{"compound": "bare (110) face of RuAl", "system": "Cl atom (in Cl3W; bonded to W; one of 2 alike) of reacted WCl5 (split into Cl3W (on Al and Ru) and 2 × Cl (on Al and Ru)), 1.00 nm⁻² coverage", "method": "PBEsol ΔSCF on r²SCAN+rVV10 geometries", "remark": "not checked against measurements; other products may be lower", "BE(Cl 2p3/2) + Φ(adsorbate-free surface) − BE(Cl 2p3/2, Cl bonded to H in HCl gas) [eV]": -3.78}
{"compound": "(101) face of alpha-cristobalite SiO2 carrying 4.9 hydroxyls per square nanometre as single silanols", "system": "Cl atom (bonded to Sn; 4.5 Å above the adsorbate-free surface's top heavy atom) of intact adsorbed SnCl4, 0.61 nm⁻² coverage", "method": "PBEsol ΔSCF on r²SCAN+rVV10 geometries", "remark": "not checked against measurements", "Cl 2p3/2 CLS vs. Sn-bonded Cl in gas-phase SnCl4 [eV]": -1.55}
{"compound": "(-111)-oriented monoclinic HfO2 after surface hydroxylation (2.3 × 10¹⁴ terminal and 2.3 × 10¹⁴ bridging OH groups/cm²)", "system": "Cl atom (bonded to Si, and to Hf of the surface; one of 3 alike) of intact adsorbed Si2Cl6, 0.76 nm⁻² coverage", "method": "PBEsol ΔSCF on r²SCAN+rVV10 geometries", "remark": "not checked against measurements; partly dissociated, with a bond stretched by over 18%; at best metastable, as a reacted form is lower", "Cl 2p3/2 CLS vs. Si-bonded Cl in gas-phase Si2Cl6 [eV]": -2.83}
{"compound": "clean (010) face of orthorhombic NiSi (Pnma, shortest axis b)", "system": "Cl atom (bonded to W, and to Si of the surface; one of 2 alike) of intact adsorbed WOCl4, 0.89 nm⁻² coverage", "method": "PBEsol ΔSCF on r²SCAN+rVV10 geometries", "remark": "not checked against measurements; the thin slab distorts; the surface is metastable, as it has a lower form; at best metastable, as a reacted form is lower", "BE(Cl 2p3/2) + Φ(adsorbate-free surface) − BE(Cl 2p3/2, Cl bonded to W in WOCl4 gas) [eV]": -2.10}